| formula | space group | system | method | remark | result |
|---|---|---|---|---|---|
| W4HfCN4 | R3m | on the lattice of Ti4HfCN4 | GGA-PBEsol | - | average nearest-neighbor distance 2.123 Å; average distance from the W site to its 6 nearest neighbors 2.139 Å |
| MgCd₂S₃ | I4̄m2, tetragonal | using the Cd₂MgSe₃ cell parameters | GGA-PBEsol | - | average nearest-neighbor distance 2.604 Å; average distance from the S site to its 4 nearest neighbors 2.615 Å |
| Pb₂SSe | - | two-dimensional structure | GGA-PBE | - | average nearest-neighbor distance 2.761 Å; z_max − z_min of the atomic positions 2.812 Å; lattice constant a 4.328 Å; unit-cell parameter b 4.374 Å; average distance from the Pb site to its 3 nearest neighbors 2.904 Å |
| MoTi₃Si₃Ge | Pm, monoclinic | -3% axial strain along [100] at fixed cross-section | r²SCAN | - | average nearest-neighbor distance 2.562 Å; shortest center-to-vertex distance in the Ge coordination polyhedron 2.612 Å; largest Ge–ligand distance in the first coordination shell 2.871 Å |
| Ge₅SSe₂Te₂ | Cm, monoclinic | (001) biaxial strain, ε∥ = -4.5%, ε⊥ = 0 | GGA-PBEsol | - | average nearest-neighbor distance 2.666 Å; shortest center-to-vertex distance in the Ge coordination polyhedron 2.557 Å; largest Ge–ligand distance in the first coordination shell 2.915 Å |
| SnGe7Se8 | Cm | +2% uniaxial strain along [100], other dimensions held | rev-vdW-DF2 | - | average nearest-neighbor distance 2.604 Å; shortest center-to-vertex distance in the Sn coordination polyhedron 2.797 Å; largest Sn–ligand distance in the first coordination shell 2.812 Å |
| CoPdSe₂ | R3̄m, rhombohedral | (0001) biaxial strain, ε∥ = +2.4%, ε⊥ = 0 | GGA-PBE | - | average nearest-neighbor distance 2.400 Å; shortest center-to-vertex distance in the Pd coordination polyhedron 2.440 Å; largest Pd–ligand distance in the first coordination shell 2.440 Å |
| ZrHfSeS₃O₂ | - | two-dimensional structure, +2% equibiaxial in-plane strain | GGA-PBE | - | average nearest-neighbor distance 2.123 Å; z_max − z_min of the atomic positions 6.180 Å; shortest center-to-vertex distance in the Se coordination polyhedron 1.908 Å; largest Se–ligand distance in the first coordination shell 1.908 Å |
| Sc₂AsPO₈ | I4̄m2, tetragonal | +3% axial strain along [100] at fixed cross-section | GGA-PBE | - | average nearest-neighbor distance 1.736 Å; shortest center-to-vertex distance in the P coordination polyhedron 1.561 Å; largest P–ligand distance in the first coordination shell 1.566 Å |
| AlZr₂N | P6₃/mmc, hexagonal | (0001) biaxial strain, ε∥ = +2.4%, ε⊥ = 0 | GGA-PBEsol | - | average nearest-neighbor distance 2.461 Å; shortest center-to-vertex distance in the Zr coordination polyhedron 2.277 Å; largest Zr–ligand distance in the first coordination shell 2.277 Å |
| Be12Pt | I4/mmm | +2.25% uniaxial strain along [001], other dimensions held | GGA-PBE | - | average nearest-neighbor distance 2.171 Å; shortest center-to-vertex distance in the Be coordination polyhedron 2.111 Å; largest Be–ligand distance in the first coordination shell 2.646 Å |
| SnMoS4 | P2/m | on the lattice of SnMoSe4 | rev-vdW-DF2 | - | average nearest-neighbor distance 2.478 Å; average distance from the S site to its 3 nearest neighbors 2.587 Å |
| CuOsZr₂ | P4/mmm, tetragonal | +1.6% axial strain along [110] at fixed cross-section | GGA-PBE | - | average nearest-neighbor distance 2.838 Å; shortest center-to-vertex distance in the Cu coordination polyhedron 2.848 Å; largest Cu–ligand distance in the first coordination shell 2.878 Å |
| CuBiSbCl | P3m1 | on the lattice of CuBiAsCl | PBE+D3(BJ) | - | average nearest-neighbor distance 2.510 Å; mean first-shell distance at the Sb site 2.508 Å |
| Al₃Ga₂As₅ | R3m, rhombohedral | (101̄0) biaxial strain, ε∥ = -4.5%, ε⊥ = 0 | GGA-PBE | - | average nearest-neighbor distance 2.400 Å; shortest center-to-vertex distance in the Al coordination polyhedron 2.395 Å; largest Al–ligand distance in the first coordination shell 2.430 Å |
| Al₁₁Ta₂Ti₃ | P4mm, tetragonal | +3.6% axial strain along [100] at fixed cross-section | GGA-PBEsol | - | average nearest-neighbor distance 2.791 Å; shortest center-to-vertex distance in the Al coordination polyhedron 2.773 Å; largest Al–ligand distance in the first coordination shell 2.953 Å |
| Ni₃PdGe₄ | Pm, monoclinic | +3% axial strain along [010] at fixed cross-section | GGA-PBE | - | average nearest-neighbor distance 2.411 Å; shortest center-to-vertex distance in the Ni coordination polyhedron 2.348 Å; largest Ni–ligand distance in the first coordination shell 2.938 Å |
| BiScO₂Te | I4mm, tetragonal | using the ScBiO₂Se cell parameters | GGA-PBE | - | average nearest-neighbor distance 2.370 Å; average distance from the Te site to its 22 nearest neighbors 3.535 Å |
| PdPt₃SiGe₃ | Pm, monoclinic | using the Pt₃NiSiGe₃ cell parameters | GGA-PBEsol | - | average nearest-neighbor distance 2.444 Å; average distance from the Pd site to its 10 nearest neighbors 2.682 Å |
| ZnS | P6₃mc, hexagonal | (0001) biaxial strain, ε∥ = +1.6%, ε⊥ = 0 | GGA-PBEsol | - | average nearest-neighbor distance 2.336 Å; shortest center-to-vertex distance in the S coordination polyhedron 2.335 Å; largest S–ligand distance in the first coordination shell 2.348 Å |
| ReTe₂ | - | two-dimensional structure | GGA-PBEsol | - | average nearest-neighbor distance 2.687 Å; z_max − z_min of the atomic positions 3.307 Å; lattice constant a 3.667 Å; average distance from the Re site to its 6 nearest neighbors 2.687 Å |
| RbSbF₆ | R3̄, rhombohedral | (101̄0) biaxial strain, ε∥ = +2.4%, ε⊥ = 0 | GGA-PBEsol | - | average nearest-neighbor distance 2.039 Å; shortest center-to-vertex distance in the Sb coordination polyhedron 1.910 Å; largest Sb–ligand distance in the first coordination shell 1.911 Å |
| CrMgPBr | Pmm2, orthorhombic | +4.5% shear deformation between [010] and [001] | GGA-PBEsol | - | average nearest-neighbor distance 2.431 Å; shortest center-to-vertex distance in the Mg coordination polyhedron 2.453 Å; largest Mg–ligand distance in the first coordination shell 2.689 Å |
| Ru4Pt | P-3m1 | -3% biaxial strain in the (0001) plane, other dimensions held | r²SCAN | - | average nearest-neighbor distance 2.602 Å; shortest center-to-vertex distance in the Pt coordination polyhedron 2.635 Å; largest Pt–ligand distance in the first coordination shell 2.873 Å |
| L12 Ni₃Mn | - | (111) biaxial strain, ε∥ = +1%, ε⊥ = 0 | GGA-PBEsol | - | average nearest-neighbor distance 2.486 Å; shortest center-to-vertex distance in the Ni coordination polyhedron 2.486 Å; largest Ni–ligand distance in the first coordination shell 2.503 Å |
| Ti2Mo2CN3 | Imm2 | +2.25% shear strain between [001] and [100] | GGA-PBEsol | - | average nearest-neighbor distance 2.119 Å; shortest center-to-vertex distance in the N coordination polyhedron 2.106 Å; largest N–ligand distance in the first coordination shell 2.196 Å |
| MgZnO2 | P4/mmm | +2% uniaxial strain along [100], other dimensions held | LDA | - | average nearest-neighbor distance 2.095 Å; shortest center-to-vertex distance in the Mg coordination polyhedron 2.095 Å; largest Mg–ligand distance in the first coordination shell 2.121 Å |
| Zn₃Ni₃Ge₂ | Pmm2, orthorhombic | +2.25% shear deformation between [001] and [010] | r²SCAN | - | average nearest-neighbor distance 2.488 Å; shortest center-to-vertex distance in the Ni coordination polyhedron 2.451 Å; largest Ni–ligand distance in the first coordination shell 2.783 Å |
| glaserite-type Cr₂NaK₃O₈ | - | -3% axial strain along [0001] at fixed cross-section | GGA-PBE | - | average nearest-neighbor distance 1.922 Å; shortest center-to-vertex distance in the Na coordination polyhedron 2.376 Å; largest Na–ligand distance in the first coordination shell 2.376 Å |
| Hf₂TiS₄Se₂ | - | two-dimensional structure | GGA-PBE | - | average nearest-neighbor distance 2.520 Å; z_max − z_min of the atomic positions 3.277 Å; lattice constant a 3.620 Å; unit-cell parameter b 18.75 Å; average distance from the Hf site to its 6 nearest neighbors 2.586 Å |
| β-Ti | - | - | GGA-PBEsol | doubtful | average nearest-neighbor distance 2.778 Å; average distance from the Ti site to its 8 nearest neighbors 2.778 Å |
| GeSi₁₃ | Cm, monoclinic | (001) biaxial strain, ε∥ = -4.5%, ε⊥ = 0 | GGA-PBEsol | - | average nearest-neighbor distance 2.277 Å; shortest center-to-vertex distance in the Ge coordination polyhedron 2.313 Å; largest Ge–ligand distance in the first coordination shell 2.338 Å |